an interstitial O₂ molecule in a-GaZnO with Ga:Zn = 2:1 was studied in hybrid DFT (HSE06) (remark: a learned potential made the glass; not checked against measurements; it may sooner change its charge at most sites; a lower hop is often missed; one hop doesn't show how mobile it is), where its O₂ migration barrier standard deviation (lowest single hop per site, over sites next to voids, defect charge 0) equals 1.06 eV.